Within MACE-MPA-0 (machine-learned potential), neutral Y on the Ga site in GaSc₂YN₄ (Pm, monoclinic) (vs. pure elements, 32 atoms/cell) is found to have a formation energy of -2.51 eV.

A sheet of PtSn₂S₆ (R3̄, rhombohedral) (2L) was studied in rev-vdW-DF2, where its cleavage energy equals 0.30 J/m².

Neutral Ni on the Pd site in In₂NiPd (Fm3̄m, cubic) (vs. pure elements, 32 atoms/cell) was studied in N12 (remark: doubtful: it includes the strain energy of another functional's geometry), where its formation energy equals 0.64 eV.

Within HISS, a (100) film of CuLi₅O₄ (thickness ≈ 10 Å, indices referred to the ordered cell, Na substituted for the outermost Li) is found to have a calculated electronic band gap of 2.63 eV.

A neutral Ga-on-Pd antisite (site 5 of 5) in VPd14Ga (P4/mmm) (32-atom cell, from the pure elements) was studied in SG4 (remark: doubtful: it includes the strain energy of another functional's geometry), where its formation energy equals -1.70 eV.

K2SBr6 (Fm-3m) was studied in PBEsol, where its orientationally averaged electronic relative permittivity εr,∞ equals 5.414, its n_avg (long-wavelength limit, mean over directions) equals 2.327 and its birefringence n∥ − n⊥ relative to the optic axis equals 0.000.

Within r2SCAN, RhTi₂ (I4/mmm, tetragonal) is found to have a DOS near EF (about ±0.4 eV) of 0.567 states/eV per atom.

Within SevenNet-l3i5 (machine-learned potential), a Sc dopant on a Sb site (site 1 of 2) in hexagonal GeSb₄Te₇ (P3̄m1, trigonal) (substituted fraction x = 1/12) (remark: doubtful: it includes the strain energy of another functional's geometry) is found to have a substitution energy E_sub of -2.43 eV.